First-principles data

CsCaNdTe3 (Pmmn); vdW-DF-cx (remark: 4f moments left out); net spin moment: 0.00 μ_B/atom
KInMo3O8 (P6_3mc); r2SCAN; bulk modulus B_0: 58 GPa
B2O3 (Pc); r2SCAN; crystal density: 1.72 g/cc; decomposition energy (negative if stable): 38 meV atom⁻¹; atomisation energy per atom: 6.69 eV/atom [experimental value: B2O3 (amorphous): density = 1.84 g/cm³ (glass, relative density); B2O3 (phase not stated): cohesive energy = 3145.7 kJ/mol, or 6.5206 eV per atom (298 K, enthalpy of atomisation at 298.15 K)]
Co6GeSi (P-6m2), (0001) surface; r2SCAN; surface energy σ: 1.45 J/m^2